First-principles data

rhombohedral NaAuF$_6$ (R-3m, no. 166), at 1.5 GPa; r²SCAN; lowest optical-branch frequency at the BZ center (negative for an imaginary mode): -72.26 cm⁻¹
orthorhombic Sr$_2$Pd$_2$Ag (Immm, no. 71), +0.75% shear strain between [010] and [100]; r²SCAN; lowest optical-branch frequency at the BZ center (negative for an imaginary mode): 70.95 cm⁻¹
YRu2P2 (I4/mmm), +3.38% shear strain between [100] and [001]; PET-OMat-S (machine-learned potential); lowest optical-branch frequency at the BZ center (negative for an imaginary mode): 117.8 cm⁻¹
tetragonal W$_4$Ag (I4/m, no. 87); PET-OMAD-S (machine-learned potential); lowest optical-branch frequency at the BZ center (negative for an imaginary mode): 129.0 cm⁻¹
hexagonal HfMoSi (P-62m, no. 189); HSE; lowest optical-branch frequency at the BZ center (negative for an imaginary mode): 74.88 cm⁻¹
Hf2Ti3N4 (P-3m1); SevenNet-0 (machine-learned potential); lowest optical-branch frequency at the BZ center (negative for an imaginary mode): 64.15 cm⁻¹
hexagonal TiCo$_5$ (P-62m, no. 189); r²SCAN (remark: doubtful); lowest optical-branch frequency at the BZ center (negative for an imaginary mode): 116.7 cm⁻¹
trigonal LuInAl$_2$O$_6$ (P-3m1, no. 164); SevenNet-l3i5 (machine-learned potential); lowest optical-branch frequency at the BZ center (negative for an imaginary mode): 84.89 cm⁻¹
tetragonal Cr$_2$Mn$_3$Al (P4/mmm, no. 123); GGA-PBEsol; lowest optical-branch frequency at the BZ center (negative for an imaginary mode): 96.03 cm⁻¹
tetragonal WNi$_3$Mg$_2$ (P4/mmm, no. 123); LDA; lowest optical-branch frequency at the BZ center (negative for an imaginary mode): 97.25 cm⁻¹
hexagonal CuIn (P6/mmm, no. 191); r²SCAN; lowest optical-branch frequency at the BZ center (negative for an imaginary mode): 60.48 cm⁻¹; basal-plane resistivity due to electron-phonon scattering at room temperature: 9.580 micro-ohm cm; phonon contribution to the c-axis resistivity at room temperature: 7.264 micro-ohm cm; λ: 0.330; electronic mean free path at room temperature: 14.16 nm
orthorhombic Li$_4$CuNBrCl (Imm2, no. 44), -1% biaxial strain in the (010) plane; GGA-PBEsol; lowest optical-branch frequency at the BZ center (negative for an imaginary mode): 88.18 cm⁻¹